First-principles data

With RPBE, we obtain for aluminum cluster (n = 3) on a bare TiN(100) substrate (unreacted adsorbed state) (remark: the same calculation in r2SCAN+rVV10 missed its lab check) an energy of the heaped or upright form less the flat-lying form of 0.72 eV.